1. MAX-phase V2GaC: DFT (PBEsol) (remark: not checked against measurements) electron-phonon interaction constant lambda 0.271, a-axis transport EPC constant 0.305, λtr,c 0.285, ω_log 31.6 meV
2. m-HfO2, molybdenum incorporated on the hafnium sublattice, charge -2, spin 1, about C1 symmetry, nucleus: O with 2 Hf at 2.01 to 2.03 Å and 1 Mo at 2.06 Å, 2.06 Å from the atom with the most spin: HSE06 hybrid DFT (remark: this charge is never the stable one) Fermi contact hyperfine coupling a_iso of ¹⁷O 0.17 MHz, ¹⁷O dipolar hyperfine coupling T (A∥ = a_iso + 2T) 2.81 MHz, nuclear quadrupole coupling constant of ¹⁷O 1.46 MHz, ηQ 0.64, Voronoi atomic spin population ρ 0.076 electrons, local p-channel spin population (PAW-sphere projection) 0.026 electrons
3. Cl⁻ + NBr2 dissociation channel of isolated NClBr2⁻: ωB97M-V//ωB97X-D3(BJ) (remark: not checked against measurements) dissociation energy at 0 K 0.51 eV
4. an adlayer of CH3 on Ru(0001), 1.02 nm² cell: r²SCAN+rVV10//rev-vdW-DF2 average E_ads at 1.0 adsorbates/nm², negative for exothermic adsorption -2.46 eV, average E_ads at 2.9 adsorbates/nm², negative for exothermic adsorption -2.42 eV, average E_ads at 3.9 adsorbates/nm², negative for exothermic adsorption -2.40 eV, average E_ads at 5.9 adsorbates/nm², negative for exothermic adsorption -2.29 eV, average E_ads at 6.9 adsorbates/nm², negative for exothermic adsorption -2.24 eV, average E_ads at 7.9 adsorbates/nm², negative for exothermic adsorption -2.20 eV
5. vapor-phase elimination of atomic Cl from CdCl2 to give CdCl: ωB97M-V//ωB97X-D3(BJ) (remark: not checked against measurements) energy required to break the bond at T = 0 K 3.97 eV
6. amorphous In-Ga-Zn oxide (In:Ga:Zn = 2:2:1), Zn atom (bonded to 3 O at 1.85 to 2.03 Å), defect-free, quenched sample 3: r2SCAN meta-GGA (remark: such values missed their lab check; a learned potential made the glass) electric quadrupole interaction constant C_Q(⁶⁷Zn) 46.4 MHz, asymmetry parameter η of the electric field gradient tensor 0.75
7. electron-impact ion-pair formation from gas-phase SiH(SiH3)2 producing SiH3SiH⁻ and SiH3⁺: ωB97M-V//ωB97X-D3(BJ) (remark: not checked against measurements) thermodynamic energy threshold E_thr at 0 K 8.90 eV
8. P42/nmc-phase HfO2 whose cation sites are 6.25% Al and whose O sites are 1.56% vacant, the vacancies compensating the dopant, in-plane cell vectors of the polar phase's (111) plane scaled by +2% biaxial strain, own orientation of lowest energy, one special quasi-random Hf30Al2O63 cell: r2SCAN meta-GGA (remark: not checked against measurements; the tetragonal cell is distorted, and is tetragonal only on average) average high-frequency dielectric constant ε∞ 4.57
9. (2×1)-reconstructed Si(100) surface with one Si–OH and one Si–H per dimer, all Si–OH on the same side of the row, F atom (bonded to Si of the surface; accepting an H bond from O; one of 2 alike) of reacted XeF2 (split into Xe (with no bond to the surface) and 2 × F (on Si)), adsorbate coverage of 0.85 per nm²: r²SCAN on r²SCAN+rVV10 geometries (remark: other products may be lower) Bader charge on F in the ground state -0.87 e, F Bader charge (core-hole state, incl. hole charge) -0.07 e, gain in QTAIM electron population of the adsorbate due to the core hole (exaggerates the charge transfer) 0.19, range (max − min) of F 1s shifts over like atoms in the initial-state approximation 0.14 eV
10. amorphous In-Ga-Zn oxide (In:Ga:Zn = 5:1:3), O atom (bonded to 4 In; 3.95 Å from the defect) at interstitial H (charge -1; as a hydroxyl; nearest metals Zn at 2.6 Å, In at 2.6 Å, Zn at 3.0 Å, In at 3.0 Å and In at 3.2 Å): LAK on r²SCAN geometries (remark: such values missed their lab check; a learned potential made the glass; it may ionize in a larger cell; metals trap two of the electrons, and in HSE06 such forms are almost never as stable as charge +1; includes a lasting rearrangement of the glass) ¹⁷O quadrupole coupling constant (C_Q) 2.98 MHz
11. perovskite SrHfO3 with 2 Sc substituting for Hf and 1 O vacancy per 8 formula units, lowest in energy of the configurations tested, no applied stress, space group Pm, referred to pseudocubic axes a ≤ b ≤ c: DFT-LDA (remark: not checked against measurements; includes local shifts around the defects) mean Hf polar displacement along the a axis 0.000 Å, average Hf polar off-centering along b 0.022 Å, mean polar off-centring of hafnium along the c axis 0.017 Å, point-charge polarization with formal ionic charges 2.4 μC/cm²
12. the aqueous cleavage of the Si-Si bond of Si(OH)3-SiH3 (a cluster model of silicon) by NH2O⁻, 3 further explicit waters, etchant at 1 mol/L, associative path: PBE0-D3(BJ)/SMD//B3LYP-D4 (remark: this method missed its lab check; B3LYP-D4 and ωB97M-V disagree, so the saddle may be misplaced) overall free-energy barrier ΔG‡ (25 °C, largest climb from the reactants or any earlier minimum) 54.2 kJ/mol, lg(k/s⁻¹) per bond from Eyring theory at 25 °C and c(etchant) = 1 mol/L 3.3
13. HI* → H* + I* on N/Ti-terminated TiN(100): r²SCAN+rVV10//rev-vdW-DF2 (remark: not checked against measurements) reaction energy with each species adsorbed separately -1.61 eV
14. amorphous In-Ga mixed oxide with a molar In-to-Ga ratio of 3:1, O atom (bonded to 4 In at 2.09 to 2.25 Å), non-defective cell, melt-quench realization 2: LAK on r²SCAN geometries (remark: such values missed their lab check; a learned potential made the glass) ¹⁷O quadrupole coupling constant (C_Q) -2.51 MHz
15. Au(111) with 5.2 Cl per nm² on its terrace, etch step *AuCl + *Cl → AuCl2(g) (the Au is an adatom, and takes Cl from the terrace), 1.16 nm² cell: transition-state theory on r²SCAN+rVV10 (remark: not checked against measurements; the products lie above the transition state) lg(k/s⁻¹) for passage over the barrier at 25 °C 9.2, lg(k/s⁻¹) for passage over the barrier at 250 °C 10.6, lg(k/s⁻¹) for passage over the barrier at 600 °C 11.3
16. interstitial C at the coincidence interface of Al3Sc(111) with Si-terminated 3C-SiC(111), 1 solute per 1.16 nm², 4:13 surface unit cell match, twist angle 13.9°, SiC strain 4.1% and 4.1%: r2SCAN meta-GGA (remark: this method missed its lab check; an idealized interface, with no sites tried inside the SiC; the conductor would break within itself first) change in Griffith work of interfacial separation per solute atom (Rice-Wang, negative if embrittling), solute on the Al3Sc fracture surface 0.09 eV, shift in the work of separation per unit interface area due to segregation, for cleavage leaving the solute on Al3Sc 0.01 J m⁻²
17. N2H4* → NH2NH* + H* on Rh(211) precovered with 9.4 NH/nm², cell cross-section 1.07 nm^2: optB88-vdW//rev-vdW-DF2 (remark: the same calculation in rev-vdW-DF2 missed its lab check on clean surfaces' barriers; the surface itself rearranges) activation barrier relative to the adsorbed reactant 1.02 eV, Ea of the reverse step, with the products adsorbed apart as the reference 1.12 eV, ETS relative to the gas-phase reactant 0.25 eV, ΔETS relative to the clean surface (gas-phase reference for both) 1.23 eV
18. water attack facilitated by H3PO4(aq) on the SiN_x model cluster Si(NH2)F2-NH2 with rupture of the Si–N bond, 3 additional explicit water molecules, 1 M etchant, associative mechanism: ωB97M-V/C-PCM//B3LYP-D4 (remark: this method missed its lab check; the change with temperature is unreliable; ωB97M-V's Si-N barriers are far below those from measured etch rates) lg(k/s⁻¹) per bond from Eyring theory at 80 °C and c(etchant) = 1 mol/L 3.1, lg(k/s⁻¹) per bond from Eyring theory at 160 °C and c(etchant) = 1 mol/L 4.8
19. gaseous VBr3: ωB97M(2)//PBE0-D3(BJ) (remark: the program warned about an electronic state) spin-state splitting EBS-singlet − E_triplet 37.1 kJ/mol
20. the fourth transition state in the aqueous cleavage of the Si-N bond of Si(OH)3-N(SiH3)2 (a cluster model of silicon nitride) by HF with H3PO4, 3 further explicit waters, etchant at 1 mol/L, its parts already together, associative path; at this point: H transfer: ωB97M-V/SMD//B3LYP-D4 Wiberg bond index of the Si–N bond to the leaving group 0.52, IAO-derived charge of the silicon center 1.89 e, charge of the departing N atom in the intrinsic atomic orbital basis -1.11 e
21. interstitial H in amorphous Ga-Zn-O with an Ga/Zn atomic ratio of 1/2, 156-atom model no. 6: DD-PBE0 (remark: a learned potential made the glass; not checked against measurements) charge transition level ε(+1/-1) below the CBM using the lowest-energy site of each charge state (-1 state restricted to the hydride) 0.30 eV, depth of the thermodynamic transition level ε(+1/-1) below the CBM, using the most stable site for each charge 0.30 eV
22. O atom elimination from Hf(O)H2 upon gas-phase electron capture to leave the HfH2⁻ anion: ωB97M-V//ωB97X-D3(BJ) (remark: not checked against measurements) thermodynamic energy threshold E_thr at 0 K 7.26 eV
23. zinc-blende BP (space group F-43m), Mg on B's site, charge -1, no free-carrier scattering, 1e20 defects/cm³: HSE06 (partly with r²SCAN force constants) + T-matrix and Boltzmann transport (remark: the same calculation in r2SCAN missed its lab check on dopants that give free carriers) average phonon-defect scattering rate at 1.5 THz due to force-constant changes only 0.14 ns⁻¹, average phonon-defect scattering rate at 2 THz due to force-constant changes only 0.47 ns⁻¹, average phonon-defect scattering rate at 3 THz due to force-constant changes only 2.9 ns⁻¹, average phonon-defect scattering rate at 4 THz due to force-constant changes only 18 ns⁻¹, average phonon-defect scattering rate at 6 THz due to force-constant changes only 110 ns⁻¹, average phonon-defect scattering rate at 8 THz due to force-constant changes only 160 ns⁻¹
24. amorphous In-Ga-Zn oxide (In:Ga:Zn = 1:4:1), O atom (bonded to 2 In and 1 Ga; 3.32 Å from the defect) at interstitial H (charge -1; as a hydroxyl; nearest metals Ga at 2.4 Å, In at 2.4 Å, Ga at 2.6 Å, Ga at 2.7 Å and Ga at 3.3 Å): r2SCAN meta-GGA (remark: such values missed their lab check; a learned potential made the glass; metals trap two of the electrons, and in HSE06 such forms are almost never as stable as charge +1; includes a lasting rearrangement of the glass) ¹⁷O quadrupole coupling constant (C_Q) 5.30 MHz, asymmetry parameter η of the electric field gradient tensor 0.58